Simulation summary

We ran PBE0-D3(BJ)//ωB97X-D3(BJ) on the gas-phase dissociative ionization e⁻ + dmae → (CH3)2NCH2CHO⁺ + H + 2 e⁻ (parent molecule: 2-dimethylaminoethoxyl radical) (remark: not checked against measurements) and found that its thermochemical threshold energy at 0 K is 8.61 eV.

When MoI4 [Cmc2_1] is calculated with r2SCAN+rVV10//rev-vdW-DF2 (remark: not checked against measurements; open d shells are described poorly without a U), the harmonic free energy of formation at 200 °C (from solid Mo and I2 gas at 1 bar) is -0.240 eV/atom, the harmonic free energy of formation at 300 °C (from solid Mo and I2 gas at 1 bar) is -0.177 eV/atom and the harmonic free energy of formation at 400 °C (from solid Mo and I2 gas at 1 bar) is -0.115 eV/atom.

We ran r2SCAN on the asymmetric 48.2° grain boundary (5 -7 1)/(-1 -1 1) (Σ15) in L12 Al3Sc (remark: not checked against measurements) and found that its grain boundary energy is 1.09 J/m².

We ran RPBE//rev-vdW-DF2 on the reaction CH2NH2* → CH2* + NH2* on Si/Ti-terminated C54-TiSi2(131) (axes a < b < c) and found that its activation barrier from the adsorbed reactant is 0.97 eV.

When gas-phase negative ion formation via e⁻ + MoOS2 → MoS2⁻ + O is calculated with CCSD(T)//ωB97X-D3(BJ) (remark: not checked against measurements; a large triples correction), the thermochemical threshold energy at 0 K is 3.42 eV.

We ran ωB97M-V//ωB97X-D3(BJ) on the gas-phase dissociative electron attachment e⁻ + SiMe(NC4H8) → SiMe + NC4H8⁻ (ligand: pyrrolidino) (remark: not checked against measurements) and found that its thermochemical threshold energy at 0 K is 3.53 eV.

When a polar o-phase (Pca21) ZrO2 (111) film with 5 layers of metal ions and vacuum on both sides (polar axis [001], 4 added O (peroxo) per side per 46 Å² cell) is calculated with r2SCAN+rVV10 (remark: not checked against measurements), the polar displacement in the film's middle as a share of the bulk's (along the bulk's direction) is 67 %, the polar displacement of the cations relative to the anions in the film's middle (in-plane magnitude) is 0.196 Å and the polar displacement of the cations relative to the anions in the film's middle (toward the positive face) is 0.058 Å.

We ran optB88-vdW//rev-vdW-DF2 on HCHO* on CH-precovered Ir(111), 3.9 CH nm⁻² (simulation cell of 1.03 nm² in the surface plane) (remark: the same calculation in rev-vdW-DF2 missed its lab check on clean surfaces) and found that its adsorption energy (negative if bound) is -0.83 eV.

We ran scalar-relativistic Hartree-Fock on a pair of neutral N and Ga atoms in vacuum (lowest-lying state found, measured from the free-atom dissociation limit) (remark: not checked against measurements) and found that its interaction energy (0.4 Å apart) is 864.1 eV, its interaction energy (0.45 Å apart) is 605.7 eV, its interaction energy (0.5 Å apart) is 433.4 eV, its interaction energy (0.6 Å apart) is 236.4 eV, its interaction energy (0.7 Å apart) is 138.4 eV and its interaction energy (0.8 Å apart) is 84.87 eV.

We ran rev-vdW-DF2 on an ordered monolayer of the carboxylic acid C12H24O3 (R-COOH → RCOO* + ½ H2, R = 11-hydroxyundecyl) on bare Mo(110) surface (packing density 4.77 molecules/nm², 1 per supercell) (remark: this kind of calculation missed its lab check; such changes were mostly too negative; a carboxylate has bent over, and binds through its carbon too) and found that its change in work function on coating is -0.72 eV.

When a Si atom (bonded to 1 H at 1.47 Å, 1 O at 1.65 Å and 2 Si at 2.33 to 2.36 Å; 0.5 Å into the Si from the Si/SiO2 interface at the channel's lower face) in a stack of film of Al2O3 on SiO2-covered Si(001) is calculated with r2SCAN ΔSCF on HSE06 geometries (remark: atoms' shifts narrowly missed their lab check; one small model of the interface; the frozen core made Si's shifts 12% too large in test molecules), the core-level Si 2p binding-energy shift (relative to the mean line inside the Si) is 0.98 eV.

When a pair of neutral Rb and Rh atoms in vacuum (lowest-lying state found, taken as positive with the positive pole at Rh) is calculated with scalar-relativistic r2SCAN, the dipole moment (2.2 Å apart) is -4.59 D.

When Sb replacing Ga in InGaZnO4 [P2/m] (Ga and Zn ordered in rows, charge +1, spin 1/2, about Cs symmetry, nucleus: O with 1 Ga at 1.91 Å, 2 Zn at 2.06 Å and 1 Sb at 2.15 Å, 2.15 Å from the atom with the most spin) is calculated with HSE06 (remark: this charge is never the stable one), the principal ¹⁷O hyperfine value (smallest in size) is -62.1 MHz, the principal ¹⁷O hyperfine value (middle in size) is -62.2 MHz, the principal ¹⁷O hyperfine value (largest in size) is -93.5 MHz and the core-polarization part of the isotropic ¹⁷O hyperfine coupling is 7.38 MHz.

We ran RPBE//rev-vdW-DF2 on COOH* → CO* + OH* on the N-terminated ε-TaN(10-11) surface (remark: not checked against measurements) and found that its reaction energy (each species adsorbed separately) is -0.76 eV.

We ran HSE06 on r2SCAN geometries on an H atom (neighbours Zn at 1.70 Å (which has 4 O); nearest O at 2.32 and 2.50 Å) with the most spin in its sphere at interstitial H (charge 0; as H on metal; nearest metals Zn at 1.7 Å, Zn at 2.8 Å, Ga at 2.9 Å, In at 3.2 Å and In at 3.3 Å) in amorphous indium gallium zinc oxide with an atomic ratio of In:Ga:Zn = 2:1:2 (remark: a learned potential made the glass; the structure isn't a minimum in HSE06; this form is never the stable one in HSE06) and found that its net s spin on the atom (in its PAW sphere) is 0.280 electrons.

We ran PBEsol on r2SCAN+rVV10 geometries on Hf substituting for Al at the 180° domain wall on (10-10) in wurtzite AlN (zigzag IDB*, εxx = εyy = +4% with z along the polar axis, charge q = +1, 1 defect per 94 Å² of domain wall) (remark: not checked against measurements; uncorrected for its images' field, which can attract the wall) and found that its binding energy to the wall (positive if they attract) is 0.116 eV and its size of its energy difference between the two domains is 0.000 eV.

We ran optB88-vdW//rev-vdW-DF2 on Ru(OH)* on Ru(10-15) (remark: the same calculation in rev-vdW-DF2 missed its lab check) and found that its formation energy (against Ru(s), H2O(g) and H2(g)) is -0.58 eV.

When Ni migration by the interstitial mechanism in TiTaN2 [I41/amd] (an ordered alloy) is calculated with RPBE on r2SCAN geometries (remark: not checked against measurements), the migration barrier (along [100]) is 0.70 eV, the migration barrier (in all three dimensions) is 0.81 eV and the solution energy at the highest saddle (against bulk Ni) is 6.32 eV.

When the Ruddlesden–Popper (RP) compound Ca3Zr2O7 ((001) film at 0% biaxial strain, space group Cmc21, the ideal Ruddlesden-Popper cell's axes a ≤ b) is calculated with LDA (remark: the same calculation in r2SCAN+rVV10 missed its lab check; r2SCAN+rVV10 missed a lab check of how strain shifts anatase's soft mode), the soft-mode frequency along a is 96 cm-1, the soft-mode frequency along b is 96 cm-1, the soft-mode frequency along c is 86 cm-1, the soft-mode share of the ionic permittivity along a is 0.12, the soft-mode share of the ionic permittivity along b is 0.12 and the soft-mode share of the ionic permittivity along c is 0.32.

We ran PBEsol on Co migration by the vacancy mechanism in MnP-type NiSi [Pnma] (path: the lowest for long-range travel along one line, on Ni's site, paired with a vacancy of Ni) (remark: a rival form or path lies close; not checked against measurements) and found that its migration volume (positive if pressure raises the barrier) is 1.3 Å³, its slope of the migration barrier with tensile biaxial strain in the (001) plane is -128 meV/% and its slope of the migration barrier with tensile strain under uniaxial stress along [100] is -48 meV/%.

We ran scalar-relativistic MP2 on a pair of neutral Zn and Pd atoms in vacuum (lowest-lying state found, measured from the free-atom dissociation limit) (remark: not checked against measurements) and found that its interaction energy (0.6 Å apart) is 1095.9 eV, its interaction energy (0.7 Å apart) is 614.5 eV, its interaction energy (0.8 Å apart) is 368.5 eV, its interaction energy (0.9 Å apart) is 229.7 eV, its interaction energy (1 Å apart) is 145.4 eV and its interaction energy (1.1 Å apart) is 92.66 eV.

When a Zn atom (bonded to 4 O at 1.92 to 2.06 Å) in amorphous indium gallium zinc oxide with an atomic ratio of In:Ga:Zn = 1:1:4 (undefected host, quenched structure no. 4) is calculated with r2SCAN with semicore states (remark: such values missed their lab check; a learned potential made the glass), the quadrupole coupling C_Q of ⁶⁷Zn is -20.3 MHz.

We ran r2SCAN + one-dimensional multiphonon theory with HSE06 coupling on P replacing O in low quartz (SiO2) (N↑ − N↓ equivalent to 1 μB at q = 0 and 0 μB at q = -1) (remark: depends on where the coupling is taken; such values missed their lab check badly, and real capture can be far faster) and found that its direct multiphonon capture cross-section at 300 K (electron capture at charge 0) is 5.3e-20 cm².

When an O atom (bonded to 2 In and 2 Zn; to 3 In and 1 Zn without the defect; 2.17 Å from the defect) at an O vacancy holding one H (charge -1; as H on metal; the missing O was bonded to 3 In and 1 Zn; nearest metals In at 1.7 Å, Zn at 2.0 Å, Zn at 2.2 Å, Zn at 2.7 Å and Zn at 3.0 Å) in amorphous oxide of In and Zn in the atomic ratio 1:3 is calculated with r2SCAN (remark: not checked against measurements; a learned potential made the glass; it may ionize in a larger cell; metals trap two of the electrons, and in HSE06 such forms are almost never as stable as charge +1; without the cell's charged background, about 0.2 eV higher per unit of positive charge; with the core hole its sign may differ), the initial-state O 1s binding-energy shift (relative to its element's mean in the defect-free film) is 0.11 eV and the initial-state O 1s binding-energy shift (relative to the same atom without the defect) is 0.24 eV.

When the reaction C5H13O2Si* + H2 → C5H14O2Si + H* at a full inhibitor layer of trimethoxy(propyl)silane (bound by Si(nPr)(OMe)3 → SiC5H13O2* + CH3O*; 1.7 per nm²) on pristine TiN(100) (lateral cell area: 1.78 nm²) is calculated with optB88-vdW//r2SCAN+rVV10 (remark: r2SCAN+rVV10 missed its lab check on layers' densities and losses; a higher saddle may lie on the way), the transition-state energy (relative to the separated reactants) is 1.59 eV.

We ran rev-vdW-DF2//r2SCAN+rVV10 on the removal of one surface atom as RuO4(g) on initially bare RuAl(110), after adsorbing 4.0 O per nm² (1.00 nm² cell) (remark: not checked against measurements; an upper bound; r2SCAN+rVV10's magnetism here may be an artefact; this coverage is unstable against its neighbours, or a lower structure was missed) and found that its removal energy (at the easiest site found, with any ligands taken from the surface) is 9.91 eV.

We ran ωB97M-V//ωB97X-D3(BJ) on dissociative ionization of gas-phase ZrCl2I by electron impact to give ZrCl2⁺ + I + 2e⁻ (remark: not checked against measurements) and found that its thermochemical threshold energy at 0 K is 10.89 eV.

When C replacing O neighboring a vacant O site in α-Al2O3 (charge +1, spin 1/2, about C1 symmetry, nucleus: O with 4 Al at 1.86 to 1.98 Å, 2.79 Å from the atom with the most spin) is calculated with r2SCAN on HSE06 geometries (remark: in a test radical the isotropic part was over 25% off the all-electron value), the isotropic ¹⁷O hyperfine coupling a is -24.8 MHz and the axial ¹⁷O hyperfine coupling b (A∥ = a + 2b) is -5.49 MHz.

When wurtzite ZnO co-doped with Li (8.33% of cation sites) and Sc (8.33% of cation sites) (cell and ions relaxed to zero stress, single Zn40Li4Sc4O48 SQS cell) is calculated with HSE06 (remark: this method missed its lab check), the computed band gap (counting any defect levels) is 2.74 eV.

When the reaction 1/2 I2(g) → I(surface) on I-covered Al(111) at a coverage of 3.6 I atoms/nm², starting from the clean surface (lateral cell area of 0.83 nm²) is calculated with rev-vdW-DF2//r2SCAN+rVV10 (remark: r2SCAN+rVV10 missed its lab check), the mean reaction energy (from zero up to this coverage) is -1.40 eV and the mean reaction energy (from 1.2 per nm² up to this coverage) is -1.41 eV.

We ran LC-ωPBE-D3(BJ)/SMD//B3LYP-D4 on the reaction of H2O2 with SiH2(OH)(AsH2) in water to give H2O and SiH2(OH)(OAsH2) (un-ionized molecules at 1 M in pure water, without explicit solvation) (remark: checked against only a few measurements) and found that its Gibbs energy of reaction at 25 °C is -379.4 kJ/mol.

When As on O's site in monoclinic HfO2 [P21/c] (on the O site with 3 Hf neighbours at a mean 2.08 Å, net spin 0 μB at charge +3 and 1 μB at charge +2, in a metastable form at charge +3) is calculated with HISS + one-dimensional multiphonon theory with HSE06 coupling (remark: it has rearranged away from the named sites; one charge is never the lowest (negative U); other routes probably dominate; depends on where the coupling is taken; such values missed their lab check badly, and real capture can be far faster), the direct multiphonon capture cross-section at 300 K (electron capture at charge +3) is 9.3e-20 cm².